Formula & Symmetry & System & experiment & Method & Result \\
\hline
Sc3N2 & R-3m & - & - & LDA (VWN) & theoretical VBM–CBM gap 0.00 eV \\
NbRh3 & Pm-3m & - & - & HSE12 & theoretical VBM–CBM gap 0.00 eV \\
MgGeP2 & P-4m2 & -1.5% uniaxial strain along [100] & unstrained MgGeP2 (sphalerite, F-43m): band gap = 2.0 eV & HSE03 & theoretical VBM–CBM gap 0.74 eV \\
ThCr2Si2-type SrCo2Si2 & I4/mmm & - & - & r²SCAN & intrinsic resistivity at 300 K 15.4 μΩ-cm \\
ordered PbMgS$_{1.5}$Se$_{0.5}$ & Pmm2 & - & - & HISS+SOC & conduction-band effective mass 0.48 m₀ \\
AuBa$_{2}$Cu & R3m & -1.2% uniaxial strain along [1-100] & - & HSE & volume 39.0 A^3/atom \\
CdNaRbTe$_{2}$ & I$\bar{4}$m2 & - & - & PET-OMAD-S (machine-learned potential) & volume 33.6 A^3/atom \\
RuSn$_{2}$ & I4/mcm & +1.6% biaxial strain in the (100) plane & - & optB88-vdW & theoretical VBM–CBM gap 0.00 eV \\